Calculated properties

Calculations on BaCo2Al5 (Immm) with DFT-r2SCAN yield an electrons per atom (filled shells, Ba 5p) of 5.9, a band centre from the Fermi level (filled shells, Ba 5p) of -13.17 eV, an electrons per atom (filled shells, Co 3d) of 8.1, a band centre from the Fermi level (filled shells, Co 3d) of -1.63 eV, an electrons per atom (filled shells, Al 3p) of 2.3 and a band centre from the Fermi level (filled shells, Al 3p) of -2.96 eV. With DFT-r2SCAN, we obtain for Ba3SnNb2O9 (P-3m1) an electrons per atom (filled shells, Nb 4d) of 2.6, a band centre from the valence band top (filled shells, Nb 4d) of -5.49 eV, an electrons per atom (filled shells, O 2p) of 5.0 and a band centre from the valence band top (filled shells, O 2p) of -4.13 eV. Calculations on ordered NiAs0.5P0.5 (P21/c) with DFT-r2SCAN yield an electrons per atom (filled shells, Ni 3d) of 8.8, a band centre from the Fermi level (filled shells, Ni 3d) of -2.55 eV, an electrons per atom (filled shells, As 4s) of 1.7, a band centre from the Fermi level (filled shells, As 4s) of -11.65 eV, an electrons per atom (filled shells, As 4p) of 3.6 and a band centre from the Fermi level (filled shells, As 4p) of -4.39 eV. With DFT-r2SCAN, we obtain for Ce2Sc3Si4 (Pnma) an electrons per atom (filled shells, Ce 5d) of 2.4, a band centre from the Fermi level (filled shells, Ce 5d) of -2.24 eV, an electrons per atom (filled shells, Ce 4f) of 1.1, a band centre from the Fermi level (filled shells, Ce 4f) of -0.43 eV, an electrons per atom (filled shells, Sc 3d) of 1.8 and a band centre from the Fermi level (filled shells, Sc 3d) of -1.71 eV. With DFT-r2SCAN, we obtain for Sc4AsSe4 (I4/m) an electrons per atom (filled shells, Sc 3d) of 1.8, an electrons per atom (filled shells, As 4s) of 1.6, a band centre from the Fermi level (filled shells, As 4s) of -10.76 eV, an electrons per atom (filled shells, As 4p) of 4.0, a band centre from the Fermi level (filled shells, As 4p) of -2.43 eV and an electrons per atom (filled shells, Se 4p) of 4.8. With DFT-r2SCAN, we obtain for Zr6TiGa2 (P-62m) an electrons per atom (filled shells, Ga 4p) of 2.5 and a band centre from the Fermi level (filled shells, Ga 4p) of -1.82 eV. With DFT-r2SCAN, we obtain for Ti2BiS (R-3m) an electrons per atom (filled shells, Ti 3d) of 3.1, a band centre from the Fermi level (filled shells, Ti 3d) of -2.27 eV, an electrons per atom (filled shells, Bi 6s) of 1.7, a band centre from the Fermi level (filled shells, Bi 6s) of -11.34 eV, an electrons per atom (filled shells, Bi 6p) of 3.7 and a band centre from the Fermi level (filled shells, Bi 6p) of -2.93 eV. With r²SCAN+rVV10, we obtain for LaScSb (P4/nmm) an electrons per atom (filled shells, La 5d) of 2.3, a band centre from the Fermi level (filled shells, La 5d) of -1.86 eV, an electrons per atom (filled shells, La 4f) of 0.1, a band centre from the Fermi level (filled shells, La 4f) of -1.64 eV, an electrons per atom (filled shells, Sc 3d) of 1.9 and a band centre from the Fermi level (filled shells, Sc 3d) of -1.23 eV. With r²SCAN+U, we obtain for double perovskite Sr2FeIrO6 (C2/m) an electrons per atom (filled shells, Fe 3d) of 5.7, a band centre from the Fermi level (filled shells, Fe 3d) of -6.43 eV, an electrons per atom (filled shells, Ir 5d) of 6.3, a band centre from the Fermi level (filled shells, Ir 5d) of -4.77 eV, an electrons per atom (filled shells, O 2p) of 5.1 and a band centre from the Fermi level (filled shells, O 2p) of -3.74 eV. With DFT-r2SCAN, we obtain for ordered Mg2RhGa0.5Al0.5 (P-6m2) an electrons per atom (filled shells, Rh 4d) of 8.8, a band centre from the Fermi level (filled shells, Rh 4d) of -2.47 eV, an electrons per atom (filled shells, Ga 4s) of 1.4, a band centre from the Fermi level (filled shells, Ga 4s) of -6.62 eV, an electrons per atom (filled shells, Ga 4p) of 2.8 and a band centre from the Fermi level (filled shells, Ga 4p) of -2.87 eV. Calculations on Bi2Sn5S8 (P-3m1) with r²SCAN+rVV10 yield an electrons per atom (filled shells, Bi 6s) of 2.0, a band centre from the Fermi level (filled shells, Bi 6s) of -11.20 eV, an electrons per atom (filled shells, Bi 6p) of 2.2, an electrons per atom (filled shells, Sn 5s) of 1.9, a band centre from the Fermi level (filled shells, Sn 5s) of -6.14 eV and an electrons per atom (filled shells, Sn 5p) of 1.7. With r²SCAN+U, we obtain for InVF6 (Fm-3m) an electrons per atom (filled shells, F 2p) of 5.6 and a band centre from the valence band top (filled shells, F 2p) of -4.59 eV. With DFT-r2SCAN, we obtain for Mg4RhIn3 (P4/mmm) an electrons per atom (filled shells, Rh 4d) of 8.9, a band centre from the Fermi level (filled shells, Rh 4d) of -2.07 eV, an electrons per atom (filled shells, In 5s) of 1.4, a band centre from the Fermi level (filled shells, In 5s) of -5.49 eV, an electrons per atom (filled shells, In 5p) of 2.7 and a band centre from the Fermi level (filled shells, In 5p) of -3.07 eV. Calculations on La3Ag2Au4 (C2/m) with DFT-r2SCAN yield an electrons per atom (filled shells, Au 5d) of 9.6 and a band centre from the Fermi level (filled shells, Au 5d) of -4.72 eV. Calculations on Cs4Hg3Br10 (I4/mmm) with r²SCAN+rVV10 yield an electrons per atom (filled shells, Cs 5p) of 6.0, a band centre from the Fermi level (filled shells, Cs 5p) of -7.21 eV, an electrons per atom (filled shells, Hg 5d) of 10, a band centre from the Fermi level (filled shells, Hg 5d) of -6.09 eV, an electrons per atom (filled shells, Br 4p) of 5.6 and a band centre from the Fermi level (filled shells, Br 4p) of -1.70 eV. Calculations on Sc3Au4Ga4 (Immm) with DFT-r2SCAN yield an electrons per atom (filled shells, Sc 3d) of 1.8, a band centre from the Fermi level (filled shells, Sc 3d) of -2.27 eV, an electrons per atom (filled shells, Au 5d) of 9.6, a band centre from the Fermi level (filled shells, Au 5d) of -5.30 eV, an electrons per atom (filled shells, Ga 4s) of 1.2 and a band centre from the Fermi level (filled shells, Ga 4s) of -7.02 eV.